iron platinum (FePt) in P-6m2 by PBEsol => density of states within about 0.2 eV of the Fermi level 0.766 states/eV per atom, mean Fermi velocity 4.075 10⁵ m/s, spin polarisation near the Fermi level -48.44 %, largest spin moment on one atom 2.807 μB; vs measured: FePt (CuAuI type, P4/mmm): ordered moment 2.8 μB (for Fe, 300 K, ordered, moment parallel to c, neutron diffraction)
ordered Ge0.5Si0.5O2 in P21/c, +1% uniaxial strain along [010] by r2SCAN (remark: doubtful: the differences between the cells may be largely numerical noise or rounding) => electron effective mass 0.37 electron masses
Li7NbO6 in R3, +2% biaxial strain in the (10-10) plane by PBE => calculated smallest direct gap 3.939 eV
L12 AuAg3 in Pm-3m by PBEsol => formation energy -0.04 eV per atom
Mn3Ni2AgP3 in Amm2, +0.8% biaxial strain in the (001) plane by PBEsol => density of states within about 0.2 eV of the Fermi level 0.658 states/eV per atom, spin polarisation near the Fermi level -29.90 %, largest spin moment on one atom 2.271 μB, energy relative to the unstrained cell 0.867 meV/atom, mean in-plane stress, positive in tension 1.617 GPa
K2CuBiBr6 in Fm-3m, at 2 GPa by GLLB-SC => hole mass (harmonic mean over directions) 0.418 m_e
L10 NiZn in P4/mmm by PBE => lattice constant a 2.711 Å, lattice constant c 3.293 Å, density 8.514 g/cm³, mean distance to the nearest neighbour 2.527 Å, shortest distance from Ni to its first shell of neighbours 2.527 Å, longest distance from Ni to its first shell of neighbours 2.711 Å; vs measured: a = 3.87 Å (L1_0, face-centred tetragonal cell)
elemental silver (Ag) by PBEsol => elastic constant C44 53.18 GPa; vs measured: C44 46 GPa (single crystal, 300 K)
CaTi2Ga2 in P4/nmm, on the lattice of CaTi2Pb2 by PBEsol (remark: doubtful) => density of states within about 0.2 eV of the Fermi level 1.234 states/eV per atom, spin polarisation near the Fermi level 2.69 %
In2AlAs3 in P3m1 by SevenNet-l3i5+D3(BJ) (machine-learned potential) => shear modulus (Hill average) 23.75 GPa, Young's modulus (Hill average) 62.86 GPa, elastic constant C11 95.10 GPa, elastic constant C12 42.68 GPa, elastic constant C13 39.22 GPa, elastic constant C33 102.1 GPa
CdMn3Te4 in P-3m1, +3% uniaxial strain along [11-20] by SevenNet-0 (machine-learned potential) (remark: not the ground state) => volume 25.0 Å³ per atom
Ta3Al3C5 in P63/mmc by SevenNet-0 (machine-learned potential) => volume 11.5 Å³ per atom
ordered In0.75Ga0.25Se in P3m1, -2% biaxial strain in the (0001) plane by PBE+D3(BJ) => lattice constant a 3.875 Å, lattice constant c 16.75 Å, density 5.566 g/cm³, mean distance to the nearest neighbour 2.595 Å, shortest distance from In to its first shell of neighbours 2.614 Å, longest distance from In to its first shell of neighbours 2.774 Å
WMoSe2Te2 in P-6m2 by PBE+D3(BJ) => lowest optical phonon at the zone centre (negative if imaginary) 28.77 cm⁻¹
Ga4TeSeS2 in P3m1, -3.6% biaxial strain in the (0001) plane by PBEsol0 (remark: doubtful: the step to a band edge, which was taken from another method's bands, may not hold here) => calculated smallest direct gap 1.575 eV
LaGeSn in I-4m2 by LDA => formation energy -0.64 eV per atom